Computed values

Crystal  Symmetry  Functional  Remark  Mixing enthalpy with respect to C2/m Tl<sub>5</sub>Br<sub>3</sub>I<sub>2</sub> and C2/m In<sub>5</sub>Br<sub>3</sub>I<sub>2</sub> [meV atom⁻¹]
monoclinic Tl<sub>2</sub>In<sub>3</sub>Br<sub>3</sub>I<sub>2</sub>  C2/m  r²SCAN+SOC  doubtful: it includes the strain energy of another functional's geometry  1.010